Calculations on Pt4Cu15Au (P4/mmm) with r²SCAN yield a calculated band gap including spin-orbit coupling of 0.00 eV. With HSE, we obtain for Ba2Sn2Sb3 (C2/m) a calculated band gap including spin-orbit coupling of 0.00 eV. Calculations on ordered TiTe0.5Se1.5 (Pm) with HSE yield a calculated band gap including spin-orbit coupling of 0.00 eV. Calculations on Tl4Pm3HoS8 (R-3m) with HSE (remark: 4f levels left out) yield a calculated band gap including spin-orbit coupling of 2.08 eV. Calculations on MoNi3Pt12 (P4/mmm) with r²SCAN yield a calculated band gap including spin-orbit coupling of 0.00 eV. Calculations on Pt4Cu2In2B (I4/mmm) with r²SCAN yield a calculated band gap including spin-orbit coupling of 0.00 eV. With r²SCAN, we obtain for La2NiAu3 (Pmm2) a calculated band gap including spin-orbit coupling of 0.00 eV. With HSE, we obtain for Bi2AsSe (P2/c) a calculated band gap including spin-orbit coupling of 0.00 eV. With HSE, we obtain for ordered Ag2Te0.5S0.5 (Imma) a calculated band gap including spin-orbit coupling of 0.00 eV. With r2SCAN+rVV10, we obtain for PdRh3Te8 (C2/m) a calculated band gap including spin-orbit coupling of 0.00 eV. Calculations on Ba5PtAu2O (Cmc21) with HSE yield a calculated band gap including spin-orbit coupling of 0.00 eV. With r2SCAN+rVV10, we obtain for Ac3SnN (Pm-3m) a calculated band gap including spin-orbit coupling of 0.00 eV. With r²SCAN, we obtain for YRhPtSi2 (I-4m2) a calculated band gap including spin-orbit coupling of 0.00 eV. Calculations on RhIrPt (P3m1) with r²SCAN yield a calculated band gap including spin-orbit coupling of 0.00 eV. With r2SCAN+rVV10, we obtain for In3Sn4Te8 (C2/m) a calculated band gap including spin-orbit coupling of 0.00 eV. With r²SCAN, we obtain for Hf8RhCu3 (P4/mmm) a calculated band gap including spin-orbit coupling of 0.00 eV. Calculations on Ag3IrCl8 (C222) with r2SCAN+rVV10 yield a calculated band gap including spin-orbit coupling of 0.00 eV. Calculations on Ni4RhPt (P4/mmm) with r²SCAN yield a calculated band gap including spin-orbit coupling of 0.00 eV. With r2SCAN+rVV10, we obtain for Na2CeHfSe4 (P2/m) a calculated band gap including spin-orbit coupling of 0.00 eV. Calculations on Hf5C4O (C2/m) with r²SCAN yield a calculated band gap including spin-orbit coupling of 0.00 eV. Calculations on MgAuSb (F-43m) with HSE yield a calculated band gap including spin-orbit coupling of 0.00 eV. Calculations on Pd2PtCu5 (I4/mmm) with r²SCAN yield a calculated band gap including spin-orbit coupling of 0.00 eV. Calculations on Zr4PTe4 (C2/m) with r2SCAN+rVV10 yield a calculated band gap including spin-orbit coupling of 0.00 eV. Calculations on Mg5AuIn2 (Pbam) with r²SCAN yield a calculated band gap including spin-orbit coupling of 0.00 eV. With r²SCAN, we obtain for Y2NiPtGa4 (Amm2) a calculated band gap including spin-orbit coupling of 0.00 eV. Calculations on CuIrTe4 (C2/m) with HSE yield a calculated band gap including spin-orbit coupling of 0.00 eV. Calculations on TiTaFe2 (P4/mmm) with r²SCAN yield a calculated band gap including spin-orbit coupling of 0.00 eV. With r²SCAN, we obtain for Na5Sn2 (R-3m) a calculated band gap including spin-orbit coupling of 0.00 eV. Calculations on Ba8Sn2P (C2/m) with r²SCAN yield a calculated band gap including spin-orbit coupling of 0.00 eV. With r2SCAN+U, we obtain for NiAu2GaO4 (P-3m1) a calculated band gap including spin-orbit coupling of 0.00 eV. Calculations on HgGeSe (C2/m) with HSE yield a calculated band gap including spin-orbit coupling of 0.00 eV. Calculations on YBiS (P4/nmm) with r2SCAN+rVV10 yield a calculated band gap including spin-orbit coupling of 0.00 eV.